orthorhombic Cu2ReCo3Si3 (space group Amm2, No. 38) | PBEsol (remark: doubtful: the cell isn't fully relaxed) | volume 11.4 Å³/atom